Compound	Space group	System	Method	Remark	Result	experimental value
Ba2TiSnO6	P4/mmm	-	r2SCAN	-	volume 13.5 Å³/atom	-
Hf3ZrTi2N6	C2/m	(100) slab, t_film = 9.4 Å	SevenNet-0 (machine-learned potential)	-	surface energy 2.40 J/m2	-
Os2P2NCl	Pc	-	LDA	-	lowest optical phonon at the zone centre (negative if imaginary) 120.2 cm⁻¹	-
lithium metal	Im-3m	-	r2SCAN+D3(BJ)	-	bulk modulus 14 GPa	bulk modulus 12.1 GPa
rhombohedral perovskite BiAlO3	-	(11-20) slab, t_film = 8.0 Å	PBE+D4	-	electron affinity 3.62 eV	-
orthorhombic dicobalt silicide	-	Ni_Co (site 1 of 2), on 1 of 16 sublattice sites	SevenNet-0 (machine-learned potential)	-	substitution energy -0.23 eV	-
MnBi2Te4	R-3m	Br_Te (next to 3 Mn), on 1 of 16 sublattice sites	LDA	doubtful: the moment doesn't fit the electron count, so bands are partly filled on this k-mesh	net spin moment of the cell 19.53 μB; largest spin moment on one atom 4.084 μB	-
Pb3BrCl5	-	free-standing 2D crystal	PBEsol	-	electron affinity 4.50 eV	-
AlGa3Te2Se2	P3m1	-	PET-OMat-S+D3(BJ) (machine-learned potential)	-	volume 27.2 Å³/atom	-
Sc2InAl2N5	R3m	Zn substituting for Al (site 2 of 2), 1 in 8	LDA	-	lattice constant a 3.070 Å; lattice constant c 37.20 Å; mean distance from the doped site to its 6 nearest neighbours 2.165 Å; change in volume per atom 0.664 %	-
ThCo2Si2	I4/mmm	(100) surface, 4.0 Å film	rVV10	-	work function 4.28 eV	-
CdHgSTe	R3m	(11-20) surface, 8.7 Å film	PBEsol	-	ionization potential 5.38 eV	-
AlBN2	P3m1	(11-20) surface, 10.0 Å film	r2SCAN	-	theoretical smallest direct gap 3.076 eV	-
MnS	R-3m	Sb substituting for S, 1 in 14	r2SCAN	-	net spin moment of the cell 1 μB; largest spin moment on one atom 4.354 μB	-
Na3AgIn2	Fd-3m	Au substituting for Ag, 1 in 4	rev-vdW-DF2	doubtful: it includes the strain energy of another functional's geometry	substitution energy -0.52 eV	-
Na4CaCS	P-6m2	Cl_S, on 1 of 4 sublattice sites	LAK	-	density of states within about 0.4 eV of the Fermi level 0.116 states/eV per atom	-
molybdenum disulphide	-	free-standing 2D crystal	PBE	-	ionization potential 5.91 eV	-
ordered Sn0.5Ge0.5Te	Cm	(010) slab, t_film = 4.3 Å	HSE06@PBE	-	ionization potential 4.64 eV	-
WMoS3Te	P3m1	P substituting for S (site 3 of 3), 1 in 12	LDA	-	theoretical widest gap near the Fermi level 0.267 eV; theoretical gap between filled and empty levels 0.000 eV	-
ordered Mg0.25Zn0.75O	Cm	-	MACE-MPA-0 (machine-learned potential)	-	volume 12.3 Å³/atom	-
Cd2HgZn5S8	Pm	-	PET-OMat-S (machine-learned potential)	-	transverse speed of sound in a polycrystal 2.301 km/s; elastic Debye temperature 272.2 K	-
Si2CGe	P3m1	(11-20) slab, t_film = 8.7 Å	PBE	-	mean distance to the nearest neighbour 2.020 Å; distance between the film's outermost nuclei 8.425 Å; shortest distance between two atoms 1.831 Å	-
TiS2	P-3m1	-	PBE+D3(BJ)	-	density of states within about 0.2 eV of the Fermi level 0.180 states/eV per atom; mean Fermi velocity 3.353 10⁵ m/s	-
TiPdGe	P-62m	(10-10) slab, t_film = 18.9 Å	CHGNet 0.3.0 (machine-learned potential)	-	surface energy 0.86 J/m2	-